Computed values

Within hybrid DFT (HSE06), a Cu interstitial paired with Sc incorporated on the Hf sublattice in monoclinic hafnium oxide (charge +1, spin 1/2, about C1 symmetry, nucleus: Hf with 7 O at 2.05 to 2.22 Å and 1 Cu at 2.59 Å, 2.59 Å from the atom with the most spin) (remark: hardly checked against measurements for such a metal; the isotropic part lacks core polarization) is found to have an isotropic ¹⁷⁷Hf hyperfine coupling a of -5.09 MHz and an axial ¹⁷⁷Hf hyperfine coupling b (A∥ = a + 2b) of -0.28 MHz.

N incorporated on the O sublattice paired with Al incorporated on the Si sublattice in HfSiO4 (hafnium silicate) [I41/amd] (charge +1, spin 1/2, about C1 symmetry, nucleus: Hf with 7 O at 2.01 to 2.43 Å and 1 N at 2.15 Å, 2.15 Å from the atom with the most spin) was studied in PBEsol on HSE06 geometries (remark: this charge is never the stable one; the isotropic part lacks core polarization), where its isotropic ¹⁷⁷Hf hyperfine coupling a equals -12.2 MHz and its axial ¹⁷⁷Hf hyperfine coupling b (A∥ = a + 2b) equals -0.60 MHz.

Ag incorporated on the Hf sublattice in HfZrO4 (HZO) [Pc] (polar orthorhombic phase, Hf and Zr in alternate (001) planes, charge 0, spin 1/2, about C1 symmetry, nucleus: Hf with 7 O at 2.09 to 2.25 Å, 3.79 Å from the atom with the most spin) was studied in r2SCAN on HSE06 geometries (remark: hardly checked against measurements for such a metal; the isotropic part lacks core polarization), where its isotropic ¹⁷⁷Hf hyperfine coupling a equals -9.29 MHz and its axial ¹⁷⁷Hf hyperfine coupling b (A∥ = a + 2b) equals 0.81 MHz.